First-principles data

bare Cu(100) surface, ordered monolayer of the alkyne C6H10 (R-C≡CH → RCC* + ½ H2, R = butyl), 3.94 × 10¹⁴ molecules/cm², 1 per cell; optB88-vdW on rev-vdW-DF2 geometries (remark: not checked against measurements; noisy by about 0.05 eV); bare-surface work function Φ_0: 4.86 eV
bare Mo(110) surface, ordered monolayer of the carboxylic acid C13H26O2 (R-COOH → RCOO* + ½ H2, R = dodecyl), 3.58 × 10¹⁴ molecules/cm², 1 per cell; rev-vdW-DF2 (remark: not checked against measurements); bare-surface work function Φ_0: 4.86 eV